According to BLYP, AgHg₂GaSe₄ (No. 121) has an average volume per atom of 30 Å^3/atom.